First-principles data

Crystal  Case  Method  Remark  Result
underdense amorphous InGaZnO4 of density 5.24 g/cm³  Ga atom (neighbours O at 1.83, 1.86, 1.87 and 1.93 Å; nearest metal Zn at 2.96 Å; 3.72 Å from the defect) at an O vacancy (charge +2; the missing O was bonded to 1 In and 2 Ga; nearest metals Ga at 1.9 Å, Ga at 2.0 Å, In at 2.6 Å, In at 3.0 Å and Zn at 3.5 Å)  r²SCAN  such values missed their lab check; a learned potential made the glass  quadrupole coupling C_Q of ⁷¹Ga 19.3 MHz; field-gradient asymmetry η 0.83
amorphous oxide with a metal composition of In:Ga:Zn = 1:1:2  Ga atom (bonded to 4 O; 3.59 Å from the defect) at an O vacancy (charge 0; the missing O was bonded to 1 In, 1 Ga and 1 Zn; nearest metals Ga at 1.4 Å, In at 1.8 Å, Zn at 2.4 Å, Zn at 3.2 Å and Zn at 3.3 Å)  HSE06 on r2SCAN geometries  such values missed their lab check; a learned potential made the glass  quadrupole coupling C_Q of ⁷¹Ga -19.3 MHz
amorphous In-Ga-O with In:Ga = 1:1  Ga atom (bonded to 4 O; 1.81 Å from the defect) at an O vacancy (charge 0; the missing O was bonded to 3 In and 1 Ga; nearest metals Ga at 1.8 Å, In at 1.8 Å, In at 2.2 Å, In at 2.5 Å and Ga at 3.3 Å)  LAK on r2SCAN geometries  such values missed their lab check; a learned potential made the glass  quadrupole coupling C_Q of ⁷¹Ga -10.9 MHz
amorphous oxide with a metal composition of In:Ga:Zn = 1:3:2  Ga atom (bonded to 4 O; 2.85 Å from the defect) at an O vacancy (charge +2; the missing O was bonded to 3 Ga; nearest metals Ga at 2.3 Å, Ga at 2.6 Å, Ga at 2.8 Å, Ga at 2.8 Å and Zn at 2.9 Å)  HSE06 on r2SCAN geometries  such values missed their lab check; a learned potential made the glass  quadrupole coupling C_Q of ⁷¹Ga -18.7 MHz
amorphous Ga-Zn-O with Ga:Zn = 5:1  Ga atom (bonded to 4 O at 1.83 to 1.86 Å) (the lower in coupling of 2 such), defect-free, melt-quenched sample 2  r2SCAN with semicore states  such values missed their lab check; a learned potential made the glass  quadrupole coupling C_Q of ⁷¹Ga 10.5 MHz
amorphous Ga2O3  Ga atom (bonded to 4 O; 3.14 Å from the defect) at an O vacancy (charge 0; the missing O was bonded to 3 Ga; nearest metals Ga at 1.5 Å, Ga at 1.7 Å, Ga at 2.0 Å, Ga at 2.8 Å and Ga at 3.1 Å)  LAK on r2SCAN geometries  such values missed their lab check; a learned potential made the glass  quadrupole coupling C_Q of ⁷¹Ga 21.6 MHz
amorphous Ga-Zn-O with Ga:Zn = 2:1  Ga atom (bonded to 4 O; 3.84 Å from the defect) at interstitial H (charge -1; as H on metal; nearest metals Ga at 1.7 Å, Ga at 1.8 Å, Ga at 3.2 Å, Ga at 3.3 Å and Ga at 3.6 Å)  HSE06 on r2SCAN geometries  such values missed their lab check; a learned potential made the glass; usually not the lowest form at this charge; includes a lasting rearrangement of the glass  quadrupole coupling C_Q of ⁷¹Ga -28.1 MHz
amorphous oxide with a metal composition of In:Ga:Zn = 2:1:1  Ga atom (bonded to 4 O; 3.65 Å from the defect) at interstitial H (charge -1; as a hydroxyl; nearest metals In at 2.8 Å, In at 2.8 Å, In at 2.9 Å, In at 3.0 Å and In at 3.1 Å)  LAK on r2SCAN geometries  such values missed their lab check; a learned potential made the glass; it may ionize in a larger cell; metals trap two of the electrons, and in HSE06 such forms are almost never as stable as charge +1; includes a lasting rearrangement of the glass  quadrupole coupling C_Q of ⁷¹Ga -12.0 MHz